DFT results

[optB88-vdW//r2SCAN+rVV10] a-InGaZnO₄ slab with 6.9 surface OH per nm², reaction [C6H5N]H* + Ru(EtCp)2 → [C6H5N]Ru(EtCp)* + EtCpH (Ru(EtCp)2 = bis(ethylcyclopentadienyl)ruthenium) at a full inhibitor layer of aniline (bound by aniline + OH* → C6H6N* + H2O; 4.3 per nm²), 1.16 nm² supercell (remark: not checked against measurements; from a constrained structure, not a true saddle; its electronic state is in doubt; one patch of a glass that a learned potential made; the slab has a lower form): apparent barrier (transition state vs. separated reactants) = 5.13 eV, activation barrier relative to the adsorbed state = 6.15 eV
[r2SCAN+rVV10] a-HfO₂ slab with 6.7 surface OH per nm², H2O adsorbed on a full inhibitor layer of iodoethane (bound by EtI → C2H5* + I*; 1.7 per nm²), 1.19 nm² supercell (remark: one patch of a glass that a learned potential made): change in the surface-normal dipole moment per cell on adsorption, positive if its positive end is on the vacuum side = 0.12 e Å, ZPVE contribution to the adsorption energy = 0.09 eV, entropy change on adsorption (harmonic approximation, 250 °C, 1 bar) = -146 J/(mol K)
[r2SCAN+rVV10] bare copper(111), reaction Si(NCO)4 → Si(NCO)3* + NCO* at a full inhibitor layer of butanethiol (bound by BuSH → C4H9S* + ½ H2; 6.1 per nm²), 1.48 nm² supercell (remark: not checked against measurements; from a constrained structure, not a true saddle; includes a rearrangement of the surface; the inhibitors move aside, over an unknown barrier): apparent barrier (transition state vs. separated reactants) = 5.39 eV, activation barrier relative to the adsorbed state = 5.80 eV, transition-state destabilization by the inhibitor (positive if raised), inhibited minus uninhibited surface at their respective best sites = 5.11 eV
[optB88-vdW//r2SCAN+rVV10] TiN (100), bare, reaction Mo(CO)6 → Mo(CO)5* + CO* at a full inhibitor layer of benzenethiol (bound by PhSH → C6H5S* + ½ H2; 2.8 per nm²), less one molecule per cell,, 1.78 nm² supercell (remark: not checked against measurements; its electronic state is in doubt; the inhibitors move aside, over an unknown barrier): activation barrier relative to the adsorbed state = 1.05 eV
[transition-state theory on optB88-vdW//r2SCAN+rVV10] H-covered Co(0001) (1 ML, fcc sites), MoO2Cl2 adsorbed, 0.84 nm² supercell (remark: not checked against measurements; another reaction may be faster): molecular desorption activation energy from the local Arrhenius slope at 250 °C = 0.39 eV, log10[k_des,mol (s⁻¹)] at 150 °C = 11.4, log10[k_des,mol (s⁻¹)] at 250 °C = 12.4, log10[k_des,mol (s⁻¹)] at 350 °C = 12.9
[r2SCAN+rVV10] bare W(110), SiH2I2 adsorbed on a full inhibitor layer of butanethiol (bound by BuSH → C4H9S* + ½ H2; 6.1 per nm²), less one molecule per cell,, 1.48 nm² cell (remark: the reference layer relaxed to a lower form): nearest-neighbour distance from the molecule's Si to inhibitor H = 2.83 Å, height of the precursor's Si relative to the undisturbed layer's topmost non-H atom = 1.0 Å, sum of the Bader net atomic charges over the adsorbed molecule = 0.03 e
[transition-state theory on r2SCAN+rVV10] fully H-covered 4H-SiC(0001) with one adatom on each top Si site, reaction Ru(PhEt)(Et-chd) → Ru(PhEt)* + Et-chd (Ru(PhEt)(Et-chd) = (1-ethyl-1,4-cyclohexadiene)(ethylbenzene)ruthenium), 10 Pa gas pressure, 0.98 nm² cell (remark: this method missed its lab check on sticking probabilities; a lower path may exist; a structure isn't fully relaxed; crowded by its periodic images; on the hexagonally stacked one of this polytype's two terraces; the saddle may be that of another motion): activation energy for reaction out of the adsorbed state from the Arrhenius equation at 250 °C = 1.77 eV, base-10 logarithm of the Arrhenius A factor for reaction from the adsorbed precursor state in s⁻¹ at 250 °C = 13.8, log10 of the forward rate constant from the adsorbed state (s⁻¹) at 250 °C = -3.2, decadic logarithm of the reverse reaction rate constant, k in s⁻¹, at 250 °C = 4.0, log10 of the reactive sticking probability at 250 °C = -15.0
[transition-state theory on rev-vdW-DF2//r2SCAN+rVV10] Ru(0001) with a (2×2) overlayer of 0.25 ML O in hcp hollow sites, reaction HfCp(NMe2)3 → C11H22HfN3* + H* (by C-H scission, on the surface's metal atoms; HfCp(NMe2)3 = (cyclopentadienyl)tris(dimethylamido)hafnium), 10 Pa gas pressure, 1.01 nm² cell (remark: this method missed its lab check on sticking probabilities; crowded by its periodic images; the adsorbed molecule has a nearly broken bond; with estimated vibrations): activation energy for reaction out of the adsorbed state from the Arrhenius equation at 250 °C = 0.25 eV, log10 of the forward rate constant from the adsorbed state (s⁻¹) at 250 °C = 12.3
[rev-vdW-DF2//r2SCAN+rVV10] bare NiAl(110), reaction HfCp(NMe2)3 → C11H22HfN3* + H* (by C-H scission; HfCp(NMe2)3 = (cyclopentadienyl)tris(dimethylamido)hafnium), 0.92 nm² cell (remark: r2SCAN+rVV10 missed its lab check on barriers; crowded by its periodic images): activation barrier relative to the adsorbed state = 1.26 eV
[transition-state theory on rev-vdW-DF2//r2SCAN+rVV10] bare Mo(110), reaction [C7H15F3NSi]* + MoCl5 → Cl* + [C7H15F3NSi]MoCl4* at a full inhibitor layer of (dimethylamino)dimethyl(3,3,3-trifluoropropyl)silane (bound by SiMe2(C2H4CF3)(NMe2) → SiC7H15NF3* + ½ H2; 2.0 per nm²), 1.54 nm² cell, gas at 10 Pa (remark: not checked against measurements; from a constrained structure, not a true saddle; the adsorbed precursor is ionized, so this holds only at about one per cell; the top may be a constrained point on the way into the layer; with estimated vibrations): log10 of net reaction events per site per second at 250 °C, disregarding competing reactions = 4.1, log10 of net reaction events per site per second at 400 °C, disregarding competing reactions = 4.1, log10 of net reaction events per site per second at 550 °C, disregarding competing reactions = 4.0
[r2SCAN+rVV10] α-cristobalite SiO2(101) with 4.9 single silanols per nm², reaction O-H* + RuCp2 → O-Ru(C5H5)* + CpH (RuCp2 = bis(cyclopentadienyl)ruthenium), 1.63 nm² cell: zero-point energy correction to the transition-state energy relative to the separated reactants = 0.00 eV
[transition-state theory on r2SCAN+rVV10] θ-TaN(0001), with a full layer of NH in the places of the next N, reaction N-H* + Hf(NMe2)4 → N-Hf(NMe2)3* + HNMe2 (Hf(NMe2)4 = tetrakis(dimethylamido)hafnium), 0.89 nm² cell, gas at 10 Pa (remark: this method missed its lab check on sticking probabilities; a structure isn't fully relaxed; crowded by its periodic images; its electronic state is in doubt): log10 of net reaction events per site per second at 150 °C, disregarding competing reactions = -3.0, log10 of net reaction events per site per second at 250 °C, disregarding competing reactions = -3.8, log10 of net reaction events per site per second at 350 °C, disregarding competing reactions = -4.3, log10 of net reaction events per site per second at 450 °C, disregarding competing reactions = -4.7
[HSE06-D3(BJ)//r2SCAN+rVV10] a-Al₂O₃ slab with 7.2 surface OH per nm², reaction SiMe2Cl2 → SiMe2Cl* + Cl* (with one of the surface's OH pulled off it and onto the Si in the product's settled form, so that the unit has no bond to the surface; SiMe2Cl2 = dichlorodimethylsilane), 1.11 nm² supercell (remark: r2SCAN+rVV10 missed its lab check on barriers; a lower path may exist; one patch of a glass that a learned potential made; the slab has a lower form): activation barrier relative to the adsorbed state = 1.19 eV, apparent barrier (transition state vs. separated reactants) = 0.20 eV
[r2SCAN+rVV10] NH₂/NH-terminated amorphous Si₃N₄ (4.3 NH₂/nm², 4.3 NH/nm²), reaction N-H* + Ru(EtCp)2 → N-Ru(EtCp)* + EtCpH (Ru(EtCp)2 = bis(ethylcyclopentadienyl)ruthenium) at a full inhibitor layer of phenol (bound by phenol → C6H5O* + H*; 1.7 per nm²), less one molecule per cell,, 1.16 nm² supercell (remark: an unconfirmed saddle; one patch of a glass that a learned potential made; the slab has a lower form): Bader charge of the reacting N atom at the transition state = -1.58 e, Bader charge of the reacting H atom at the transition state = 0.29 e, Bader charge of the reacting Ru atom at the transition state = 0.79 e, Bader charge of the reacting C atom at the transition state = -0.14 e
[transition-state theory on ωB97M-V//r2SCAN+rVV10] Si₀.₅Ge₀.₅(100) with Si-OH and Ge-H on every dimer, zigzagging between the two sides of the row, reaction O-[C3H9Si]* + Hf(NMe2)4 → O-Hf(NMe2)3* + [C3H9Si]NMe2 (Hf(NMe2)4 = tetrakis(dimethylamido)hafnium) at a full inhibitor layer of (dimethylamino)trimethylsilane (bound by SiMe3(NMe2) + H* → SiC3H9* + C2H7N; 3.3 per nm²), less one molecule per cell,, 10 Pa gas pressure, 1.22 nm² cell (remark: not checked against measurements; from a constrained structure, not a true saddle; one random arrangement of the alloy; with estimated vibrations): log10 of net reaction events per site per second at 150 °C, disregarding competing reactions = -23.4, log10 of net reaction events per site per second at 250 °C, disregarding competing reactions = -20.2, log10 of net reaction events per site per second at 350 °C, disregarding competing reactions = -18.0
[transition-state theory on HSE06-D3(BJ)//r2SCAN+rVV10] Si(100)-(2×1), with one H on each dimer atom, carrying the product of Si-H* + Ru(tmm)(CO)3 → Si-Ru(CO)3(tmm·H)*, reaction Ru(CO)3(tmm·H)* + H2 → Ru(CO)2(tmm·H)(H2)* + CO, 1.18 nm² cell, gas at 10 Pa (remark: not checked against measurements; from a constrained structure, not a true saddle; the precursor's own reaction is doubtful; with estimated vibrations): log10 of net reaction events per site per second at 150 °C, disregarding competing reactions = -12.8, log10 of net reaction events per site per second at 250 °C, disregarding competing reactions = -9.7, log10 of net reaction events per site per second at 350 °C, disregarding competing reactions = -7.6, log10 of net reaction events per site per second at 450 °C, disregarding competing reactions = -6.1